Q: What does r2SCAN give for Ti4GeB4N [R3m]?
A: The magnetic moment is 0.00 μB per atom.